Calculated properties

Within r²SCAN on HSE06 geometries, a magnesium–oxygen defect pair (Mg_Ga–O_P) in zinc-blende gallium(III) phosphide (space group F4̄3m) (charge -1, spin 1/2, about Cs symmetry, nucleus: P with 4 Ga at 2.35 to 2.36 Å, 5.95 Å from the atom with the most spin, mean of 2 alike) (remark: the isotropic part lacks core polarization) is found to have an isotropic hfcc a(³¹P) of 70.5 MHz and an anisotropic part of the ³¹P hyperfine tensor, (A∥ − a_iso)/2 of 5.94 MHz.